Calculated properties

Within PBEsol+DMFT at 600 K with a fixed double counting, paramagnetic, GaTi4N3 (P63/mmc) is found to have an Eg (DMFT, paramagnetic) of 0.0 eV, a DMFT mass enhancement of 1.18, a coefficient of the T-linear electronic heat capacity per formula unit in DMFT of 3.6 mJ/(mol K²), a max. local √⟨m_z²⟩ (DMFT) of 1.55 μ_B and a largest long-time local moment (z component, paramagnetic DMFT) of 0.06 μ_B.

SiNCl (Pca21) was studied in DFT (r2SCAN), where its bulk modulus B0 equals 30 GPa.

Within DFT (r2SCAN), the titanium germanide TiGe3 (P-1) is found to have a V/N of 17.6 Å³ per atom.

the Cu3Li7Na4SiTe9 (710) surface (C2221) was studied in DFT (r2SCAN), where its surface energy equals 0.28 J m-2.

the actinium iron aluminum oxide Ac2FeAlO6 (R-3) was studied in r2SCAN+U, where its E_f equals -3.26 eV per atom.

Within r2SCAN+U, Ni2BO4 (Pnma) is found to have a modulus of rigidity of 103 GPa and an elastic modulus (E) of 261 GPa.

NaFeO4Se (P21/c) was studied in r2SCAN+U+rVV10, where its largest atom-resolved magnetic moment equals 3.88 μ_B, its saturation magnetisation μ_0M_s equals 0.00 T and its energy gain of the FM state over the most stable alternative spin configuration equals -153.5 meV per magnetic atom.

Ba6Hf3TaMoTcO18 (Pm) was studied in DFT (r2SCAN), where its ρ equals 7.96 g/cc and its cohesion energy equals 6.63 eV per atom.

the gadolinium palladium gold selenide Gd2PdAuSe5 (P-4m2) was studied in r2SCAN+rVV10, where its ρ equals 7.71 g/cc, its decomposition energy ΔEd (compound minus competing phases) equals 92 meV atom⁻¹, its cohesion energy equals 4.59 eV per atom and its density of states at the Fermi level equals 0.10 per eV per atom.

YSc3Te6 (Pm) was studied in r2SCAN+rVV10, where its E_f equals -1.46 eV per atom.

Within DFT (r2SCAN), Cu2Be (Fm-3m) is found to have an E_f of 0.00 eV per atom.

Within DFT (r2SCAN), the iron silicide Fe9Si (R-3m) is found to have a bulk modulus B0 of 179 GPa.

the cesium europium fluoride CsEu2F7 (Cmmm) was studied in DFT (PBEsol), where its Hubbard-I f-to-conduction-band excitation energy equals 9.1 eV.

MgBeH4 (I41/a) was studied in DFT (r2SCAN), where its V/N equals 7.5 Å³ per atom.

Within r2SCAN+rVV10, ordered CuSe0.2S0.8 (C2/m) is found to have a V/N of 17.3 Å³ per atom.

Within DFT (r2SCAN), Mn3Ga intermetallic (Pm-3m) is found to have a stabilisation energy of non-collinear magnetic order with respect to the lowest-energy collinear order of 80.3 meV per magnetic atom, an energy lowering due to spin noncollinearity with the structure frozen of 79.0 meV per magnetic atom, an energy gain of the lowest magnetic state found (collinear or noncollinear) over the trial's own order of 90.5 meV per magnetic atom, a ∠(Si, Sj) for the closest spins that are neither parallel nor antiparallel of 98 °, a net magnetic moment per magnetic atom with unconstrained spin directions of 1.74 μ_B and a magnetization allowing for noncollinear spins of 1.07 T.

the ordered Cd0.5Zn0.5Sb (10-1) surface (P21/m) was studied in DFT (r2SCAN), where its surface energy equals 0.32 J m-2.

CrScFeYN4 (P21/m) was studied in DFT (r2SCAN), where its largest atom-resolved magnetic moment equals 2.96 μ_B, its saturation magnetisation μ_0M_s equals 0.00 T and its energy gain of the FM state over the most stable alternative spin configuration equals -238 meV per magnetic atom.

Measurements on NbBe12 (tetragonal, I4/mmm) find a Young's modulus of 220 GPa (polycrystal). Measurements on NbBe12 (D2b, I4/mmm) find a shear modulus of 85.8 GPa (highly anisotropic compound). Within DFT (r2SCAN), NbBe12 (Fm-3c) is found to have a modulus of rigidity of 105 GPa and an elastic modulus (E) of 248 GPa.

tulameenite (CuPt2Fe) was studied in DFT (r2SCAN), where its largest atom-resolved magnetic moment equals 3.50 μ_B, its saturation magnetisation μ_0M_s equals 0.00 T, its abs(P(EF)) equals 0.00 % and its energy gain of the FM state over the most stable alternative spin configuration equals -142 meV per magnetic atom.

Within DFT (r2SCAN), the (135) facet of aluminum tungsten nitride Al2W3N6 (Cmcm) (remark: perhaps lowered by a distortion) is found to have a surface energy of 2.32 J m-2.

Within DFT (r2SCAN), K3NaSeSCO3 (P31m) is found to have a V/N of 22.0 Å³ per atom.

Within r2SCAN+rVV10, the mercury thorium molybdenum selenide HgThMoSe6 (P1) is found to have a calculated minimum direct energy gap of 0.84 eV.

In experiments on Sc2S3 (Fddd), the density is 2.917 g/cm³ (x-ray) and the cohesive energy is 5.71 eV per atom (heats of formation). Within r2SCAN+rVV10, discandium trisulfide (Sc2S3) (C2/m) is found to have a ρ of 2.94 g/cc, a decomposition energy ΔEd (compound minus competing phases) of -109 meV atom⁻¹ and a cohesion energy of 5.74 eV per atom.

Within r2SCAN+U, the gold oxide AuO (Pbam) is found to have a net magnetization of 0.00 μB per atom.

Within hybrid DFT (HSE06), B3AsP2 (Imm2) is found to have a calculated minimum direct energy gap of 2.56 eV.

Within DFT (r2SCAN), the strontium yttrium titanium oxide Sr3YTiO6 (R-3c) is found to have an E_f of -3.26 eV per atom.

Within DFT (r2SCAN), the gallium aluminum arsenide Ga7Al4As11 (R3m) is found to have an E_f of -0.52 eV per atom.

Within DFT (r2SCAN), the zinc platinum oxide ZnPtO2 (Pbcm) is found to have a net magnetization of 0.00 μB per atom.

Fe2P2O7Cl2 (P-3) was studied in DFT (r2SCAN), where its V/N equals 22.2 Å³ per atom.

Cd4Ta2O9 (P-3c1) was studied in hybrid DFT (HSE06), where its calculated minimum direct energy gap equals 3.94 eV.

Within hybrid DFT (HSE06), LiFe(O2)2 (P42/n) is found to have a net magnetization of 0.00 μB per atom.